Computed values

r2SCAN meta-GGA gives Y2WO6 in P2/c a κ_lat along the highest-conductivity axis (T = 300 K, r²SCAN) of 5.70 W/mK.

r2SCAN meta-GGA gives Bi2 Ca1 Mg2 in P3̄m1 a κ_lat along the highest-conductivity axis (T = 300 K, r²SCAN) of 4.90 W/mK.

r2SCAN meta-GGA gives La2 O5 Sr2 in Cmce a κ_lat along the highest-conductivity axis (T = 300 K, r²SCAN) of 2.30 W/mK.

r2SCAN meta-GGA gives Be1 O4 Y2 in Pnma a κ_lat along the highest-conductivity axis (T = 300 K, r²SCAN) of 5.42 W/mK.